Formula	Symmetry	System	Theory	Result
PdRuV₆	#200	neutral Ru-on-vanadium antisite defect (Ru(V)), 32-atom supercell, referenced to the pure elements	DFT-r2SCAN	formation energy E_f -0.01 eV
ordered Sc₀.₅Ga₀.₂₅Al₀.₂₅N	#12	neutral Al-on-Sc antisite defect (AlSc), 32-atom supercell, referenced to the pure elements	r2SCAN+SOC	formation energy E_f 1.73 eV
CdZn3S3Se	Cm	neutral O interstitial, 32-atom cell, from the pure elements	DFT-r2SCAN	formation energy E_f 0.17 eV
ordered In₀.₇₅Al₀.₂₅As(112̄0) surface	#156	10.5 Å thick film	DFT-HSE06	E_surf 0.49 J m⁻²